First-principles data

formula	system	functional	remark	core-level Hf 4f7/2 binding energy (from the vacuum level of the adsorbate-free surface, calibrated to one measured line) [eV]
bare monoclinic HfO2(-111)	surface Hf atom (bonded to 6 O, and to O of the adsorbate; 0.8 Å below the adsorbate-free surface's top heavy atom; one of 2 alike) beside reacted H2O2 (split into HO2 (on Hf) and H (on O)), coverage 0.76 per nm²	HSE06 ΔSCF on r2SCAN+rVV10 geometries	its lab check passed, but had no case like this; its calibration, in a metal, may not carry over; other products may be lower; less sure for a transition metal in a compound	21.49
amorphous SiO<sub>2</sub> bearing 4.1 OH groups per square nanometer	Hf atom (in C3H9HfNO; bonded to O and N, and to 2 O of the surface) of the adsorbed product of the step (O)2Hf(NEtMe)2* + H2O → (O)2Hf(NEtMe)(OH)* + HNEtMe (earlier: Hf(NEtMe)4 binds at O-H and loses NEtMe as HNEtMe, then the grafted group loses NEtMe as HNEtMe to another O-H), surface coverage 0.69 nm⁻²	HSE06 ΔSCF on r2SCAN+rVV10 geometries	its lab check passed, but had no case like this; one small patch, and a learned potential made the glass; the surface is metastable, as it has a lower form; its calibration, in a metal, may not carry over; the product may have lower forms; less sure for a transition metal in a compound	22.12